gas-phase reaction Ti(C5Me5)Et3 → Ti(C5Me5)Et2 + Et; a collision-limit estimate on ωB97M-V//PBE0-D3(BJ) (remark: not checked against measurements); log10 k∞ (s⁻¹), upper bound, 200 °C: -2.9; log10 k∞ (s⁻¹), upper bound, 300 °C: 1.0; log10 k∞ (s⁻¹), upper bound, 400 °C: 3.7
densified form of amorphous SiO2, reaction Si-O + HF → Si-F + H-O of one molecule with one Si-O bond, at one 1.63 Å bond picked as typical, with the attacked Si bonded to 4 O, and the leaving O to 2 Si at an angle of 131° to the bond; r2SCAN+rVV10 (remark: barely checked against measurements; the glass is a bond-switching model; probably about 0.2 eV too low, to judge by coupled cluster on molecules; the highest of 2 saddles); ΔE‡ (relative to the separated gas molecule and glass): 1.00 eV; activation barrier ΔE‡ referenced to the molecule's most stable precursor state at the bond: 1.42 eV
the reaction Al(N(CH3)2)(iPr-amd)* → Al(N(CH3)2)* + iPr-amd* on Al-terminated θ-CuAl2(001), iPr-amd: N,N'-diisopropylacetamidinate; harmonic transition-state theory on rev-vdW-DF2 (remark: this method missed its lab check on barriers; the surface itself rearranges; only an estimate, as no saddle converged); log10 of the forward rate constant in s⁻¹ at 200 °C: -1.0; log10 of the forward rate constant in s⁻¹ at 300 °C: 1.2; log10 of the forward rate constant in s⁻¹ at 400 °C: 2.8; log10 of the reverse rate coefficient in s⁻¹ per surface site at 300 °C, for unit coverages of the reacting species: 3.0
porous organosilicate glass (SiCOH) with a CH3:Si ratio of 2:3 (Si27C18O45H54 model), one CO2 molecule, at one cell's bottleneck, centred 2.64 Å from the nearest atom of the undisturbed glass, closest contact C to H 2.75 Å, at the transition state; r2SCAN+rVV10 (remark: the glass is a bond-switching model; one of the path's saddles is unconfirmed, so the barrier may be too low; a lower path may be missing); highest harmonic frequency of the guest (host atoms fixed): 2410 cm^-1; 2nd highest harmonic normal-mode frequency of the gas species with the glass network fixed: 1360 cm^-1; 3rd highest harmonic normal-mode frequency of the gas species with the glass network fixed: 650 cm^-1; 4th largest harmonic wavenumber of the guest species with the host immobilized: 640 cm^-1; 5th largest harmonic wavenumber of the guest species with the host immobilized: 50 cm^-1; 6th largest harmonic wavenumber of the guest species with the host immobilized: 50 cm^-1
wurtzite-type Zn0.67Mg0.33O with beryllium substituted on 16.7% of the cation sites, stress-free, one quasi-random Zn24Mg16Be8O48 cell, single domain; DFT (PBEsol) (remark: not checked against measurements); stress-form piezoelectric constant (e33): 1.38 C m⁻²; stress-form piezoelectric constant (e31): -0.62 C m⁻²; stress-form piezoelectric constant (e15): -0.43 C m⁻²; piezoelectric modulus e31,f of a laterally clamped film: -1.33 C m⁻²
the gas-phase ligand exchange NbI5 + AlH(CH3)2 → NbHI4 + Al(CH3)2I; transition-state theory with Eckart tunneling on PW6B95-D3(BJ)//ωB97X-D3(BJ) (remark: not checked against measurements; in ωB97M-V at 300 °C it's limited by collisions, so only an upper bound; overstated, as the saddle lies below the reactants); log10 of the high-pressure-limit rate constant (cm³ molecule⁻¹ s⁻¹) at 100 °C: -9.5; log10 of the high-pressure-limit rate constant (cm³ molecule⁻¹ s⁻¹) at 200 °C: -9.5; log10 of the high-pressure-limit rate constant (cm³ molecule⁻¹ s⁻¹) at 300 °C: -9.4; log10 of the high-pressure-limit rate constant (cm³ molecule⁻¹ s⁻¹) at 400 °C: -9.4
interstitial O at the coincidence interface of tetragonal MoSi2(110) with Ru(0001), one solute atom per 1.24 nm², matched at 7:19 surface cells, rotated by 4.2°, Ru strained by 1.6% and 1.3%; r2SCAN meta-GGA (remark: this method missed its lab check; an idealized interface, with no sites tried inside the Ru; the conductor would break within itself first); Rice-Wang change in cleavage work per impurity atom (negative when embrittling), impurity left on the MoSi2 side of the cleaved interface: -3.12 eV; solute-induced change in the work of separation per unit area, with the solute left on the MoSi2 fracture surface: -0.40 J/m^2
H-covered Si0.5Ge0.5(100)-(2×1) in which both atoms of every dimer carry one H each, reaction Ge-H* + Hf(NMe2)4 → Ge-Hf(NMe2)3* + HNMe2 (Hf(NMe2)4 = tetrakis(dimethylamido)hafnium), 1.22 nm² cell; r2SCAN+rVV10 (remark: one random arrangement of the alloy); H–N separation at the saddle point for the bond that forms: 1.43 Å; Hf–Ge separation at the saddle point for the bond that forms: 4.36 Å; Ge–H separation at the saddle point for the bond that breaks: 1.76 Å; Hf–N separation at the saddle point for the bond that breaks: 2.13 Å; TS imaginary frequency (lower bound): 797 cm^-1; zero-point energy correction to the transition-state energy relative to the separated reactants: 0.02 eV
an adatom of Au on the Se face on free-standing monolayer WSSe (Janus 2H); HSE06 hybrid DFT (remark: such sites, shapes and spins missed their lab check); elevation of the gold atom above the sheet's outer plane of atoms with charge 0: 2.39 Å; Bader charge of the Au atom in charge state 0: -0.11 e; total spin moment, charge state -1: 0.0 μB; Au–Se bond length to the nearest neighbor (q = -1): 2.99 Å; elevation of the gold atom above the sheet's outer plane of atoms with charge -1: 2.37 Å; Bader charge of the Au atom in charge state -1: -0.47 e
SiHI2(ads) → SiI2(ads) + H(ads) on CoSi(100) with mixed Co/Si termination; rev-vdW-DF2 (remark: not checked against measurements); energy change of the surface reaction, each species adsorbed on its own: -0.05 eV
amorphous indium gallium zinc oxide with an atomic ratio of In:Ga:Zn = 1:1:2, O atom (neighbours Ga at 1.81 Å (which has 4 O), In at 2.04 Å (5 O), In at 2.17 Å (6 O)), defect-free, quenched sample 4, rearranged to a lower form, 1 eV broadening, energy scale calibrated to ZnO's measured peak; r2SCAN with half a core hole (remark: such values missed their lab check; a learned potential made the glass); X-ray absorption onset E_onset at the O K edge (0.25 Mb criterion): 531.98 eV; centroid energy of the O K-edge absorption spectrum between 528 and 548 eV: 538.82 eV; O K-edge NEXAFS peak position (1st of 2): 535.5 eV; photon energy of O K-edge absorption peak 2 of 2: 540.5 eV
otherwise H-covered Si(110), band of the Si-H stretch of SiH bonded to Ge and two Si (one mode per cell) at the reacting site after the step SiH4(g) → SiH3* + H* (at two bonded surface atoms (bare Ge and bare Ge)), 1.3 nm² cell; rev-vdW-DF2 (remark: not checked against measurements; the product may have lower forms); per-cell infrared absorption intensity for light polarized normal to the surface: 6.1 km/mol
gas-phase dissociation ZnEt(OiPr) → Zn(OiPr) + C2H5; r2SCAN-D4//ωB97X-D3(BJ) (remark: not checked against measurements); D_0: 2.71 eV
Se-doped puckered SnSe monolayer, Se on the Sn sublattice, free-standing; HSE06 hybrid DFT (remark: a shallow level, mostly set by the cell's size; depends on the cell's size; the same atoms are lower as another defect; one charge is never the lowest in HSE06 (negative U); an unsure charge correction; such values missed their lab check); E(-1/-2) - E_VBM: 0.55 eV; E_CBM - E(-1/-2): 1.05 eV; charge-state transition energy E(-1/-2) on the absolute vacuum scale: -4.22 eV
polar orthorhombic (Pca21) ZrO2 with Ca on 3.12% of the cation sites and compensating vacancies on 1.56% of the O sites, (001) film at -1% biaxial strain, one quasi-random Zr31CaO63 cell, uniform polarization reversal with oxygen crossing the cation planes, through Pbcm; DFT (PBEsol) (remark: not checked against measurements); polarisation switching barrier: 136.5 meV per formula unit; energy difference between the reversed and initial states at fixed dopant positions: -0.1 meV per formula unit; Ps along c (ΔP/2): 64.6 μC/cm²
SiH3* → SiH2* + H* on Mo(110); rev-vdW-DF2; dTS(Si-H), breaking bond: 1.85 Å; absolute value of the transition-state imaginary frequency, frozen slab: 393 cm^-1; Bader charge on the adsorbate in the transition state (net): -0.58 e; zero-point energy contribution to the forward activation barrier: -0.04 eV
bare TiN(100), (2,4-dimethylpentadienyl)(ethylcyclopentadienyl)ruthenium adsorbed on a full inhibitor layer of butanal (bound by butanal → C4H7O* + ½ H2; 5.6 per nm²), less one molecule per cell,, 1.78 nm² cell; transition-state theory on r2SCAN+rVV10 (remark: not checked against measurements; with estimated vibrations); Arrhenius activation energy for molecular desorption (250 °C): 0.68 eV; log10 of the pre-exponential for desorption of the adsorbed molecule without reaction, in s⁻¹, at 250 °C: 18.9; lg(k_des/s⁻¹), molecular desorption, T = 150 °C: 10.7; lg(k_des/s⁻¹), molecular desorption, T = 250 °C: 12.3
Bi substituting for Hf at the 180° domain wall on (010) in ferroelectric orthorhombic (Pca2_1) Hf0.5Zr0.5O2, with the tetragonal pattern reversed and the polar layers in register, which is locally Pbca, cations ordered in planes that alternate along c, charge -1, defect at (0, 0, 0) of the non-polar parent's cell, one defect per 53 Å² of wall; r2SCAN on r2SCAN+rVV10 geometries (remark: not checked against measurements; uncorrected for its images' field, which can attract the wall); E_bind (defect–wall, positive when attractive): 0.072 eV; abs(E_domain 1 − E_domain 2) of the defect: 0.000 eV
isolated system of one neutral gallium atom and one neutral antimony atom, lowest electronic state found, positive if the Sb end is positive; scalar-relativistic r2SCAN; μ(R = 2.2 Å): -0.79 D; μ(R = 2.4 Å): -1.22 D
amorphous InGaZnO4, Ga atom (bonded to 5 O at 1.86 to 2.11 Å), defect-free, quenched sample 6; r2SCAN with semicore states (remark: such values missed their lab check; a learned potential made the glass); gallium-71 quadrupolar coupling C_Q: 23.9 MHz
4H-SiC, P atom occupying a Si lattice site next to the H interstitial, on the hexagonal site of Si, net spin 1 μB at charge +1 and 0 μB at charge 0, in a metastable form at charge 0; r2SCAN meta-GGA (remark: one charge is never the lowest (negative U); such barriers missed their lab check, and real ones can be far lower); classical e⁻ capture barrier (CCD curve crossing, q_initial = +1): 0.78 eV; ΔEb for e⁻ capture (Marcus), initial charge state +1: 0.47 eV; classical hole capture barrier at charge 0 from the configuration coordinate diagram: 0.16 eV; ΔEb for h⁺ capture (Marcus), initial charge state 0: 0.14 eV
O-doped puckered GeS monolayer, O on the S sublattice, free-standing; HSE06 hybrid DFT (remark: such sites, shapes and spins missed their lab check); total spin moment, charge state +2: 0.0 μB; O–Ge bond length to the nearest neighbor (q = +2): 1.75 Å; Bader charge of the O atom in charge state +2: -1.27 e; total spin moment, charge state 0: 0.0 μB; O–Ge bond length to the nearest neighbor (q = 0): 1.95 Å; Bader charge of the O atom in charge state 0: -1.31 e
an isolated pair of neutral W and Pt atoms, lowest electronic state found, head-on collision, by centre-of-mass energy; scalar-relativistic PBE0 (remark: not checked against measurements); classical turning point at 300 eV: 0.998 Å; classical turning point at 1000 eV: 0.769 Å; classical turning point at 3000 eV: 0.584 Å
cubic Al3Sc (No. 221), freestanding NW (wire axis ∥ [110], D = 0.55 nm), 8 atoms per repeat, as Al6Sc2; RPBE on rescaled r2SCAN geometries (remark: not checked against measurements); energy per atom relative to the bulk crystal at 0 K: 0.998 eV per atom; excess energy per unit nominal surface area at 0 K: 1.25 J/m^2
Br⁻ production by DEA to gas-phase TaCl3Br with TaCl3 as the neutral fragment; CCSD(T)//ωB97X-D3(BJ) (remark: not checked against measurements; a ground state's spin is unsure); thermochemical onset at 0 K: 0.34 eV
non-polar orthorhombic (Pbcn) HfO2 with La on 6.25% of the cation sites, Sc on 6.25% of the cation sites and compensating vacancies on 3.12% of the O sites, stress-free, one quasi-random Hf28La2Sc2O62 cell; r2SCAN+rVV10; ECN(La): 5.6; average bond distance of La to its bonded neighbors: 2.378 Å; ECN(Hf): 5.7; average bond distance of Hf to its bonded neighbors: 2.075 Å; ECN(Sc): 5.2; average bond distance of Sc to its bonded neighbors: 2.092 Å
wurtzite AlN with Ca on 16.7% of the cation sites and Hf on 16.7% of the cation sites, (0001) film at -2% biaxial strain, one quasi-random Al32Ca8Hf8N48 cell, single domain; r2SCAN+rVV10; clamped-ion piezoelectric stress constant e33: -0.61 C m⁻²; internal-strain term of e33: 1.92 C m⁻²; unrelaxed-ion elastic constant C33: 400 GPa
gas-phase dissociation Zn(OiPr) → Zn + OiPr; r2SCAN-D4//ωB97X-D3(BJ) (remark: not checked against measurements); D_0: 1.36 eV
hydroxyl-covered monoclinic HfO2(-111) with OH densities of 2.3 nm⁻² (terminal) and 2.3 nm⁻² (bridging), N atom (bonded to 2 H and C, and to Hf of the surface; donating an H bond to O) of intact adsorbed aniline, coverage 0.76 per nm²; HSE06 ΔSCF on r2SCAN+rVV10 geometries (remark: its lab check passed, but had no case like this); N 1s BE (vs. E_vac of the adsorbate-free surface, one-point calibration to experiment): 404.88 eV
initial complex formed between Al(CH3)3 and H2O2 in the gas phase before protolytic cleavage to Al(CH3)2(OOH) and CH4, singlet; r2SCAN-D4//ωB97X-D3(BJ) (remark: not checked against measurements); relative enthalpy at 298 K (vs. separated reactants): -68.9 kJ/mol
freestanding (112)-oriented tetragonal ZrO2 (P42/nmc) thin film with a thickness of 8 cation layers, indexed on a 3.6 × 3.6 × 5.2 Å cell, with 1 HCl taken up on each face per 37 Å² cell; r2SCAN+rVV10 (remark: not checked against measurements; it may have no barrier to the lower form; sensitive to the arrangement of H; only metastable); cation sublattice layer spacing L1–L2 (L1 at the face with the higher vacuum level E_vac): 1.680 Å; cation sublattice layer spacing L2–L3 (L1 at the face with the higher vacuum level E_vac): 1.887 Å; cation sublattice layer spacing L3–L4 (L1 at the face with the higher vacuum level E_vac): 1.816 Å; cation sublattice layer spacing L4–L5 (L1 at the face with the higher vacuum level E_vac): 1.812 Å; cation sublattice layer spacing L5–L6 (L1 at the face with the higher vacuum level E_vac): 1.816 Å; cation sublattice layer spacing L6–L7 (L1 at the face with the higher vacuum level E_vac): 1.887 Å
tetragonal SnP (No. 107); r2SCAN+SOC (remark: not checked against measurements); EPC constant λ: 0.373; a-axis transport EPC constant: 0.439; transport electron-phonon coupling constant λtr along c: 0.369; logarithmically averaged phonon energy ħω_log: 18.0 meV